[PBEsol] TaNbN2 (P321), under uniaxial strain of +1.5% in the [1-100] direction: mean transverse strain = -0.385 %
[PBEsol] CdZnO2 (P3m1), under uniaxial strain of -1% in the [0001] direction: mean transverse strain = 0.427 %
[PBEsol] Ge5Si3 (P3m1), under uniaxial strain of -1.6% in the [11-20] direction: mean transverse strain = 0.327 %
[PBEsol] zinc monosulfide (P6_3mc), under uniaxial strain of +1.5% in the [0001] direction: mean transverse strain = -0.335 %
[PBEsol] SnSiC2 (P6_3mc), under uniaxial strain of +0.75% in the [11-20] direction: mean transverse strain = -0.145 %
[PBEsol] Ba3SrNb2O9 (P6_3/mmc), under uniaxial strain of +1.5% in the [1-100] direction: mean transverse strain = -0.446 %
[PBEsol] Mg2Ti3O8 (P6_3mc), under uniaxial strain of -1.5% in the [0001] direction: mean transverse strain = 0.281 %
[PBE+D3(BJ)] NbMoS3Se (P3m1), under uniaxial strain of +0.5% in the [1-100] direction: mean transverse strain = -0.097 %
[PBEsol] AuNiO2 (P6_3/mmc), under uniaxial strain of -3% in the [1-100] direction: mean transverse strain = 1.034 %
[r²SCAN] barium ferroniobate (P4/mmm), under uniaxial strain of +2.4% in the [001] direction (remark: not the ground state): mean transverse strain = -0.530 %
[PBE] tetragonal Ruddlesden-Popper Sr3Hf2O7, under uniaxial strain of +1.2% in the [110] direction: mean transverse strain = -0.324 %
[PBE] Si2GeSn (R3m), under uniaxial strain of -1% in the [11-20] direction: mean transverse strain = 0.221 %
[r²SCAN] SnSi4Ge5 (I-4), under uniaxial strain of +0.5% in the [001] direction: mean transverse strain = -0.133 %
[PBE] rutile MoO2 (P42/mnm), -2% uniaxial strain along [110]: mean transverse strain = 0.350 %
[PBEsol] LiFeAs (P4/nmm), +1.5% uniaxial strain along [001]: mean transverse strain = -0.275 %
[PBE] Ta2Nb4C3 (P-3m1), +1.5% uniaxial strain along [1-100]: mean transverse strain = -0.401 %
[PBE] Fe5Co2PdNi2 (P4/mmm), under uniaxial strain of -0.75% in the [001] direction: mean transverse strain = 0.300 %
[PBEsol] Al2Cu (P-3m1), under uniaxial strain of +1% in the [1-100] direction: mean transverse strain = -0.255 %
[PBEsol] InAl2As3 (P3m1), under uniaxial strain of +0.8% in the [0001] direction: mean transverse strain = -0.177 %
[PBEsol] HfZr2TiO8 (P-42m), under uniaxial strain of +0.75% in the [001] direction: mean transverse strain = -0.201 %
[PBE] Ba3HfTi2O9 (P4/mmm), under uniaxial strain of -1% in the [001] direction: mean transverse strain = 0.245 %
[r²SCAN] magnesium orthogermanate (P-3m1), under uniaxial strain of -0.8% in the [11-20] direction: mean transverse strain = 0.191 %
[PBE] lead zirconate titanate 50/50 (P4mm), under uniaxial strain of -2% in the [001] direction: mean transverse strain = 0.482 %
[r²SCAN] ZrAl (P4/mmm), under uniaxial strain of +0.8% in the [001] direction: mean transverse strain = -0.263 %